{"compound": "Pt(CH3)2(CO)2 + SiH4 → Pt(SiH3)(CH3)(CO)2 + CH4 silylation transition state in the gas phase", "system": "singlet path, step 2 of 2", "method": "ωB97X-D3(BJ)", "scissile Pt–C bond distance [Å]": 2.27, "Mayer bond order of the Pt–C bond broken in the reaction": 0.44, "scissile H–Si bond distance [Å]": 3.21, "Mayer bond order of the H–Si bond broken in the reaction": 0.00, "Pt–Si distance (bond formed in the reaction) [Å]": 2.39, "Pt-Si MBO (bond formed on reaction)": 0.73}
{"compound": "cubic yttrium sesquioxide", "system": "pair made of an Y vacancy and a Ti-for-Y substitution, in the lowest form on its migration path", "method": "PBEsol", "remark": "a rival form or path lies close; not checked against measurements", "lowest diagonal component of the elastic dipole tensor in its principal axes, for charge state -2 and a Fermi level at the valence band edge (positive if it swells the crystal) [eV]": -9.4, "median eigenvalue of Pij for q = -2 and EF = Ev (positive = lattice expansion) [eV]": -3.6, "most positive principal value of the elastic dipole tensor for charge state -2, Fermi level pinned at the VBM (positive for an expansive defect) [eV]": 2.9}
{"compound": "bare TiSi2 (001) substrate (C54 phase)", "system": "surface Ti atom (bonded to 7 Si, and to N of the adsorbate; 0.2 Å above the adsorbate-free surface's top heavy atom) beside intact adsorbed SiMe3(NMe2), coverage 0.64 per nm²", "method": "r2SCAN ΔSCF on r2SCAN+rVV10 geometries", "remark": "its lab check passed, but had no case like this; the thin slab distorts; the surface is metastable, as it has a lower form; a bond of the surface opens", "Ti 2p3/2 chemical shift referenced to the substrate's own Ti 2p3/2 line [eV]": 0.79, "Ti 2p3/2 XPS shift due to initial-state effects, measured from the substrate's own peak [eV]": 1.19, "final-state (screening) contribution to the Ti 2p3/2 binding energy shift from the substrate line [eV]": -0.40}
{"compound": "SiHF2(GeH3) + H2O → SiHF2(OH) + GeH4 (in water)", "system": "undissociated molecules at 1 mol/L in pure water, no explicit solvent", "method": "r2SCAN-D4/SMD//B3LYP-D4", "remark": "checked against only a few measurements", "reaction Gibbs energy ΔrG at 25 °C [kJ/mol]": -115.8}